First-principles data

electron-induced dipolar dissociation of gaseous CH₂FO into O⁻ and CH₂F⁺, parent molecule: fluoromethoxy radical | B2GP-PLYP-D3(BJ)//ωB97X-D3(BJ) (remark: not checked against measurements) | thermochemical threshold energy at 0 K 11.87 eV
alpha-GaN, K hopping between interstitial positions, path: the lowest for long-range travel within one plane, charge +1 | hybrid DFT (HSE06) (remark: not checked against measurements) | migration barrier 0.51 eV | migration volume (positive if pressure raises the barrier) -0.2 Å³ | slope of the migration barrier with tensile biaxial strain in the (001) plane -112 meV/% | slope of the migration barrier with tensile strain under uniaxial stress along [100] (minimum over orientations) -42 meV/% | slope of the migration barrier with tensile strain under uniaxial stress along [100] (maximum over orientations) -30 meV/%
interfacial Co in the Cu(111)/Ti-TiN(111) coincidence interface (Ti-terminated TiN), 1 solute per 0.66 nm², 4:3 surface unit cell match, twist angle 30°, TiN strain -2.4% and -2.4% | RPBE (remark: the same calculation in r2SCAN missed its lab check; an idealized interface, with no sites tried inside the TiN; the conductor would break within itself first) | Rice-Wang change in the work of separation per solute atom (negative if embrittling) (solute on the TiN fracture surface) 0.24 eV
CHCO(ads) → CHC(ads) + O(ads) on the Rh(211) surface | r²SCAN+rVV10//rev-vdW-DF2 (remark: not checked against measurements; the slab's lower magnetic state isn't used) | reaction energy (each species adsorbed separately) -0.32 eV